Ge3Sn2Se2Te3 (I4mm, no. 107), under 2 GPa
functional: r2SCAN
volume: 27 Å³/atom

Fe2PtNi (I4/mmm)
functional: EAM (force field)
lowest optical phonon at the zone centre (negative if imaginary): 137.8 cm⁻¹